DFT results

Task: estimate the rigid-ion Morse (force field) result for MgZnO2 [P3m1] (+0.5% biaxial strain in the (0001) plane).
Answer: strain-induced change in total energy 0.283 meV per atom and mean in-plane stress (negative in compression) 0.733 GPa

Q: What does DFT-PBE give for Pb₆SnSe₇ [I4/mmm, #139] (+2% uniaxial strain along [001])?
A: The strain-induced change in total energy is 3.845 meV per atom and the uniaxial stress (tension positive) is 1.987 GPa.